Computed values

Sc substituting for Zr in ZrSi2 (Cmcm) (10% Sc) was studied in OFR2, where its density of states within about 0.4 eV of the Fermi level equals 0.232 states/eV per atom.